First-principles data

dissociative electron capture by gaseous SbFCl to give SbF + Cl⁻ by PBE0-D3(BJ)//ωB97X-D3(BJ) (remark: not checked against measurements) -> thermochemical threshold at 0 K -0.16 eV
the gas-phase dissociative ionization e⁻ + SbCl2(NHMe) → SbCl(NHMe)⁺ + Cl + 2 e⁻ by ωB97M-V//ωB97X-D3(BJ) (remark: not checked against measurements) -> thermochemical threshold at 0 K 10.55 eV